Within DFT-r2SCAN, a (100) film of MgHf2Ni2 (about 7 Å thick (on the ordered crystal's own axes), with Sc for the outermost Hf) is found to have a computed band gap of 0.00 eV. Within r2SCAN+D3(BJ), SrBiSe2F (P4/nmm) is found to have a mean electron effective mass of 0.15 m_e. Within DFT-r2SCAN, Hf_Ta (3-fold site) in Ta3AlC2 (P63/mmc) (16.7% Hf substitution) is found to have a lattice constant a of 3.128 Å, a lattice constant c of 19.16 Å, a mean distance from the doped site to its 3 nearest neighbours of 2.217 Å and a change in volume per atom of 2.427 %. Mn_Ir (4-fold site) in La2Ir3CuP4 (C222) (1 in every 9 substituted) was studied in DFT-PBEsol (remark: doubtful: it relaxed to a cell whose proportions differ from the given one's by over 8%), where its substitution energy equals 0.41 eV. A sheet of ZrTiSe2Te2 was studied in HSEsol (remark: doubtful), where its computed widest gap near the Fermi level equals 0.345 eV. hexagonal Laves phase NbCr2 was studied in MS0 (remark: doubtful: it includes the strain energy of another functional's geometry), where its formation energy equals 0.20 eV/atom. Measurements on NbCr2 (Fd-3m) find a formation enthalpy of -5 kcal/mol (298 K). CaRhO3 (Cmcm) was studied in DFT-HSE06, where its largest spin moment on one atom equals 0.653 μB. Within DFT-r2SCAN, V2NbTa2C5 (I4/mmm) is found to have a volume of 10.4 Å³/atom. Within vdW-DF, the (100) facet of Ti2W2CN (I-4m2) (film thickness 8.4 Å) is found to have a density of states within about 0.2 eV of the Fermi level of 0.780 states/eV per atom. Within rSCAN, Sr4Al2InPbBi8 (Pmm2) is found to have a density of states within about 0.4 eV of the Fermi level of 0.425 states/eV per atom. Ni_Pb in B1 PbSe (1 in every 16 substituted) was studied in r2SCAN+rVV10 (remark: doubtful: it includes the strain energy of another functional's geometry), where its substitution energy equals 1.90 eV. Ti5In4Ga (P4/mmm) was studied in DFT-PBEsol, where its lowest optical phonon at the zone centre (negative if imaginary) equals 54.20 cm⁻¹.